Computed values

Calculations on AlMe2Cl adsorbed on fluorinated MgO(111), with 13.1 bridging F per nm² (coverage 1.09 per nm², intact) with r²SCAN+rVV10 yield a Bader charge on the adsorbate (net, positive for electron loss) of 0.04 e and a change in vacuum level on adsorption of 0.55 eV.